Simulation summary

## W3VS7Se (space group P3m1)
HISS results
max. atomic spin moment ms: 1.186 Bohr magnetons

## Co2CuVZr2 (space group C2/m)
r²SCAN results
shear sound speed (polycrystalline): 2.996 km/s
Debye temperature (elastic): 409.6 K

## MgNiSc (space group P-62m), (10-10) face, 12.1 Å film
r²SCAN+rVV10 results
calculated E_gap: 0.0 eV

## AgAu3 (space group P6_3/mmc)
TM results
remark: doubtful
DOS within ~0.4 eV of EF: 0.238 states/eV per atom

## BaGeNi (space group P4/nmm), (101) face, 11.3 Å film
BEEF-vdW results
DOS within ~0.2 eV of EF: 0.806 states/eV per atom

## LaFI2, sheet
HSE results
calculated widest band gap in the vicinity of the Fermi level: 3.870 eV
calculated ε(lowest unoccupied) − ε(highest occupied): 3.870 eV

## Ag7Al (space group P4/mmm), Ni_Al, 1 in 4
r²SCAN results
lattice parameter along the a axis: 4.068 Å
length of lattice vector c: 8.129 Å
average distance from the impurity site to the 12 nearest atoms: 2.829 Å
ΔV_atom/V_atom: -0.902 %

## InSe4Y5 (space group I4/m), neutral v_Y (next to 1 In and 5 Se), 30-atom cell
DFT-LDA results
DOS within ~0.4 eV of EF: 0.338 states/eV per atom

## AgAu2Pd5 (space group Pbam), Cd_Ag, 1 in 4
GGA-PBEsol results
energy of substitution: -1.0 eV

## Ca2Pd3 (space group Cmce), (110) surface, 4.7 Å film
GGA-PBEsol results
work function: 3.7 eV

## YPt2B (space group P3212), Pd substituting for Pt, 1 in 18
GGA-PBEsol results
energy of substitution: 0.5 eV

## CaCuW2O8 (space group P-1), neutral O vacancy (site 3 of 4), 36-atom cell
HSE results
remark: doubtful
calculated widest band gap in the vicinity of the Fermi level: 1.537 eV

## ScRhPtIn (space group I-4m2), (100) surface, 8.5 Å film
HSE results
remark: doubtful: it includes the strain energy of another functional's geometry
E_surf: 1.6 J/m2

## HfNb2O8Ti (space group Cmm2), (010) face, 10.1 Å film
r²SCAN+D3(BJ) results
remark: doubtful: it includes the strain energy of another functional's geometry
E_surf: 1.1 J/m2

## SnZnSeTe (space group Cm), Sb substituting for Se, 1 in 9
rVV10 results
DOS within ~0.4 eV of EF: 0.190 states/eV per atom

## Al2Ir (space group P31m), Zn_Al (13-fold site), 1 in 36
HSE results
DOS within ~0.4 eV of EF: 0.207 states/eV per atom